First-principles data

Within DFT (r2SCAN), the Ta-Ru-Co compound TaRuCo2 (P4/mmm) is found to have a bulk resistivity × MFP, basal plane of 8.008 10⁻¹⁶ Ω m² and a ρ0λ along c of 6.164 10⁻¹⁶ Ω m².

Within DFT (PBEsol), the Ti-Ta-Al compound TiTa2Al (P4/mmm) is found to have a bulk resistivity × MFP, basal plane of 8.926 10⁻¹⁶ Ω m² and a ρ0λ along c of 7.282 10⁻¹⁶ Ω m².